DFT results

When a surface Pd atom (bonded to 9 Pd, and to F of the adsorbate; level with the adsorbate-free surface's top heavy atom; one of 3 alike) beside the adsorbed product of the step WF6 → WF5* + F* on adsorbate-free Pd(111) (coverage 0.95 × 10¹⁴ cm⁻²) is calculated with r²SCAN ΔSCF on r²SCAN+rVV10 geometries (remark: its lab check passed, but had no case like this; the product may have lower forms), the core-level Pd 3d5/2 binding energy (from the Fermi level, calibrated to one measured line) is 334.82 eV, the core-level Pd 3d5/2 binding-energy shift (relative to the substrate's own line) is -0.27 eV, the initial-state part of the Pd 3d5/2 shift (relative to the substrate's own line) is -0.25 eV and the final-state (screening) part of the Pd 3d5/2 shift (relative to the substrate's own line) is -0.02 eV.